Calculated properties

Hf on Al's site next to Y on Al's site in wurtzite AlN (space group P63mc) (charge -1, spin 1, about Cs symmetry, nucleus: Al with 4 N at 1.80 to 1.92 Å, 3.27 Å from the atom with the most spin, mean of 2 alike) was studied in r²SCAN on HSE06 geometries (remark: the isotropic part lacks core polarization), where its isotropic component of the aluminum-27 hyperfine interaction equals 17.9 MHz and its ²⁷Al anisotropic hyperfine constant b (A∥ = a + 2b) equals 0.90 MHz.
A Hf-on-Al substitution adjacent to an Al vacancy defect (Hf_Al–Vac_Al) in θ-aluminium oxide (charge -1, spin 1/2, on the Al site with 4 O at a mean 1.77 Å and the Al site with 6 O at a mean 1.93 Å, about Cs symmetry, nucleus: Al with 6 O at 1.84 to 1.97 Å, part of the defect, 3.48 Å from the atom with the most spin) was studied in HSE06 (remark: the isotropic part lacks core polarization), where its isotropic component of the aluminum-27 hyperfine interaction equals -0.32 MHz and its ²⁷Al anisotropic hyperfine constant b (A∥ = a + 2b) equals 0.46 MHz.